crystal	symmetry	method	magnetization M [Bohr magnetons per atom]
hexagonal hafnium aluminum boride HfAlB4	P6/mmm	r2SCAN	0.00